Simulation summary

compound & space group & system & theory & remark & result \\
\hline
tetragonal Co3Fe4Pd(100) surface & I4/mmm & slab thickness = 9.6 Å & HISS & - & magnetic moment 2.31 Bohr magnetons per atom \\
rhombohedral europium oxide fluoride(0001) surface & - & slab thickness = 6.4 Å & r2SCAN & - & maximum site-projected spin moment 5.913 μ_B \\
trigonal CdS2Se4Zn5 & P3m1 & neutral antisite Cd on the Zn sublattice (site 4 of 5), 36-atom cell, chemical potentials of the pure elements & HSE06 & - & E_form 0.39 eV \\
Ba2RhNi2 & R-3m & (11-20) surface, 8.5 Å film & HISS & - & electronic DOS in a window of about ±0.2 eV centered on the Fermi energy 0.583 states/eV per atom \\
Pt7Cu5 & C2/m & - & PBEsol & - & volume per atom 13.7 Å3/atom \\
tetragonal HfNi2Si2 & I4/mmm & - & HISS & - & electronic DOS in a window of about ±0.4 eV centered on the Fermi energy 0.300 states/eV per atom \\
orthorhombic GaMgRu(100) surface & Amm2 & slab thickness = 6.3 Å & r2SCAN & - & electronic DOS in a window of about ±0.2 eV centered on the Fermi energy 0.725 states/eV per atom \\
tetragonal In2Pt9Zn & P4/mmm & Ga on the In site, 1/4 substitution & PBEsol & - & electronic DOS in a window of about ±0.4 eV centered on the Fermi energy 0.699 states/eV per atom \\
Ga2Al5As7 & Cm & neutral As interstitial, 42-atom cell & r2SCAN & - & net spin magnetisation per cell 1 μ_B; maximum site-projected spin moment 0.325 μ_B \\
trigonal O6PoPtSr & P312 & - & rMS-RPBEl & doubtful & hole effective mass m_h* harmonically averaged over directions 1.946 m₀ \\
hexagonal GeMoRu(11-20) surface & P-6m2 & slab thickness = 8.4 Å & HSEsol+SOC & - & calculated band gap 0.00 eV \\
AuAl & P4/nmm & neutral Au vacancy, 32-atom cell & r2SCAN & - & electronic DOS in a window of about ±0.4 eV centered on the Fermi energy 0.250 states/eV per atom \\